compound, case, theory, remark, transition-state energy (relative to the separated reactants) [eV], activation barrier (from the adsorbed state) [eV]
amorphous SiO2 with 4.1 OH per nm², "reaction [C2H3O2]* + WCl5 → Cl* + [C2H3O2]WCl4 at a full inhibitor layer of acetic acid (bound by AcOH + OH* → C2H3O2* + H2O; 3.4 per nm²), less one molecule per cell,, 1.45 nm² cell", rev-vdW-DF2//r2SCAN+rVV10, not checked against measurements; an unconfirmed saddle; one patch of a glass that a learned potential made; the slab has a lower form, 0.61, 1.70